Compound	Space group	System	Functional	Theoretical E$_g$ of the Zn-free host [eV]
Ga$_3$ZnBa	#107	element: Zn	r²SCAN	0.00